Computed values

crystal & symmetry & functional & result \\
\hline
CuMn5(PO4)6 & P1 & r2SCAN+U & average QTAIM charge of Cu 1.42 e; average QTAIM charge of Mn 1.94 e; average QTAIM charge of P 3.89 e; average QTAIM charge of O -1.44 e \\
Ac3PaP2N8 & P-3m1 & r2SCAN meta-GGA & average QTAIM charge of Ac 2.12 e; average QTAIM charge of Pa 2.59 e; average QTAIM charge of P 3.51 e; average QTAIM charge of N -1.99 e \\
RbSO3F & Pnma & r2SCAN meta-GGA & average QTAIM charge of Rb 0.93 e; average QTAIM charge of S 4.02 e; average QTAIM charge of O -1.41 e; average QTAIM charge of F -0.73 e \\
Ag3MnCr8S16 & R3m & r2SCAN meta-GGA & average QTAIM charge of Ag 0.50 e; average QTAIM charge of Mn 1.27 e; average QTAIM charge of Cr 1.40 e; average QTAIM charge of S -0.87 e \\
Na5LaW4O16 & I41/a & r2SCAN meta-GGA & average QTAIM charge of Na 0.90 e; average QTAIM charge of La 2.29 e; average QTAIM charge of W 2.95 e; average QTAIM charge of O -1.16 e \\
Ir3InAl2 & P4/mmm & r2SCAN meta-GGA & average QTAIM charge of Ir -1.79 e; average QTAIM charge of In 0.82 e; average QTAIM charge of Al 2.28 e \\
PS2F & Pnna & r2SCAN+rVV10 & average QTAIM charge of P 1.98 e; average QTAIM charge of S -0.58 e; average QTAIM charge of F -0.82 e \\
C35H24N2O14Rh2 & P-1 & r2SCAN+rVV10 & average QTAIM charge of N -1.27 e; average QTAIM charge of H 0.08 e; average QTAIM charge of Rh 1.11 e; average QTAIM charge of C 0.43 e; average QTAIM charge of O -1.18 e \\
La2SiC & P1 & r2SCAN meta-GGA & average QTAIM charge of La 1.42 e; average QTAIM charge of Si -1.80 e; average QTAIM charge of C -1.04 e \\
La2CoPt3As4 & P-4m2 & r2SCAN meta-GGA & average QTAIM charge of La 1.64 e; average QTAIM charge of Co 0.15 e; average QTAIM charge of Pt -0.84 e; average QTAIM charge of As -0.23 e \\
YAu2Al2 & P4/nmm & r2SCAN meta-GGA & average QTAIM charge of Y 1.77 e; average QTAIM charge of Au -2.58 e; average QTAIM charge of Al 1.69 e \\
Ir7Zn5B3 & Pmma & r2SCAN meta-GGA & average QTAIM charge of Ir -0.55 e; average QTAIM charge of Zn 0.62 e; average QTAIM charge of B 0.26 e \\
La4PtAgAu2 & R-3m & r2SCAN meta-GGA & average QTAIM charge of La 1.44 e; average QTAIM charge of Pt -1.87 e; average QTAIM charge of Ag -0.94 e; average QTAIM charge of Au -1.48 e \\
TlCdO(AsO4) & C2/c & r2SCAN meta-GGA & average QTAIM charge of Tl 1.72 e; average QTAIM charge of Cd 1.40 e; average QTAIM charge of As 2.78 e; average QTAIM charge of O -1.18 e \\
Y4ScIn & P2_1/m & r2SCAN meta-GGA & average QTAIM charge of Y 0.66 e; average QTAIM charge of Sc -0.35 e; average QTAIM charge of In -2.27 e \\
SrSc4Pd5 & P4/mmm & r2SCAN meta-GGA & average QTAIM charge of Sr 1.24 e; average QTAIM charge of Sc 1.60 e; average QTAIM charge of Pd -1.53 e \\
SrSO4 (strontium sulfate) & P2_1/c & r2SCAN meta-GGA & average QTAIM charge of Sr 1.72 e; average QTAIM charge of S 4.09 e; average QTAIM charge of O -1.45 e \\
Ba4Ga3Si & Pmm2 & r2SCAN meta-GGA & average QTAIM charge of Ba 1.12 e; average QTAIM charge of Ga -1.02 e; average QTAIM charge of Si -1.42 e \\
Ba2Pt3CuSb4 & P-4m2 & r2SCAN meta-GGA & average QTAIM charge of Ba 1.31 e; average QTAIM charge of Pt -1.04 e; average QTAIM charge of Cu -0.01 e; average QTAIM charge of Sb 0.13 e \\
C2H8AgAsF6N2 & Pnma & r2SCAN+rVV10 & average QTAIM charge of Ag 0.59 e; average QTAIM charge of C 0.35 e; average QTAIM charge of As 3.26 e; average QTAIM charge of N -1.09 e; average QTAIM charge of H 0.24 e; average QTAIM charge of F -0.71 e \\
SrRhAl4Si2 & P4/mmm & r2SCAN meta-GGA & average QTAIM charge of Sr 1.33 e; average QTAIM charge of Rh -4.30 e; average QTAIM charge of Al 1.73 e; average QTAIM charge of Si -1.97 e \\
Sc5Ru4Hg & P4/mmm & r2SCAN meta-GGA & average QTAIM charge of Sc 1.49 e; average QTAIM charge of Ru -1.59 e; average QTAIM charge of Hg -1.10 e \\
K3SrCd2Cl9 & P-3m1 & r2SCAN+rVV10 & average QTAIM charge of K 0.91 e; average QTAIM charge of Sr 1.61 e; average QTAIM charge of Cd 1.24 e; average QTAIM charge of Cl -0.76 e \\
V7Se12 & C2/m & r2SCAN+rVV10 & average QTAIM charge of V 1.33 e; average QTAIM charge of Se -0.78 e \\
Ba3CoO5 & I4/mcm & r2SCAN+U & average QTAIM charge of Ba 1.56 e; average QTAIM charge of Co 1.65 e; average QTAIM charge of O -1.26 e \\
LuMnGe2 & Cmmm & r2SCAN meta-GGA & average QTAIM charge of Lu 1.57 e; average QTAIM charge of Mn 0.44 e; average QTAIM charge of Ge -1.01 e \\
LiNdSn2 & Cmcm & r2SCAN meta-GGA & average QTAIM charge of Li 0.82 e; average QTAIM charge of Nd 1.43 e; average QTAIM charge of Sn -1.13 e \\
SrPdAl4 & Pmma & r2SCAN meta-GGA & average QTAIM charge of Sr 1.29 e; average QTAIM charge of Pd -3.88 e; average QTAIM charge of Al 0.65 e \\
Tl6PoO12 & R-3 & r2SCAN meta-GGA & average QTAIM charge of Tl 1.66 e; average QTAIM charge of Po 2.98 e; average QTAIM charge of O -1.08 e \\
Co4Ni3Pt & Pmma & r2SCAN meta-GGA & average QTAIM charge of Co 0.26 e; average QTAIM charge of Ni -0.06 e; average QTAIM charge of Pt -0.86 e \\
TiRhZn & P-3m1 & r2SCAN meta-GGA & average QTAIM charge of Ti 1.46 e; average QTAIM charge of Rh -1.40 e; average QTAIM charge of Zn -0.06 e \\
PaSe2S & P2_1/m & r2SCAN+rVV10 & average QTAIM charge of Pa 2.19 e; average QTAIM charge of Se -0.55 e; average QTAIM charge of S -1.09 e \\